First-principles data

compound & symmetry & method & heat of formation [eV per atom] \\
\hline
GeTaO4 & #19 & r2SCAN meta-GGA & -2.41 \\
ScAg3GaBi3 & P3m1 & r2SCAN+rVV10 & -0.16 \\